Calculated properties

At the r2SCAN level, BaB4O7 [Pnma] shows a field gradient Vzz (Ba) of -7.91 ×10²¹ V/m², a field gradient's asymmetry (Ba) of 0.57, a quadrupole coupling size (Ba) of 45.1 MHz and a highest NQR line (Ba) of 23.7 MHz.

At the r2SCAN level, Hf$_6$CoGe$_2$ [P$\bar{6}$2m] shows a field gradient Vzz (Co) of 9.77 ×10²¹ V/m², a field gradient's asymmetry (Co) of 0.00, a quadrupole coupling size (Co) of 99.2 MHz, a highest NQR line (Co) of 21.3 MHz, a field gradient Vzz (Ge) of 5.65 ×10²¹ V/m² and a field gradient's asymmetry (Ge) of 0.00.